1. EuCl2 [Pnma]: r²SCAN+rVV10 saturation magnetic polarisation J_s 1.11 T
2. La4RhIn3 [P4/mmm]: r²SCAN saturation magnetic polarisation J_s 0.010 T, spin polarization at the Fermi level -5 %